Sr6HfO8 [Fm-3m] / Boltzmann equation in the hybrid HSE06 / coherence fraction κC/κL at 600 K (HSE06, BTE) 18.90 % / HSE06 Boltzmann-transport lattice thermal conductivity anisotropy (highest/lowest direction) at 600 K 1.00 / HSE06-BTE phonon thermal conductivity at 600 K, minimised over all directions 2.37 W/m·K / average fractional linewidth Γ/ω at T = 600 K from the HSE06 phonon BTE 6.50 % / average lattice thermal conductivity at 600 K (HSE06) 2.37 W/m·K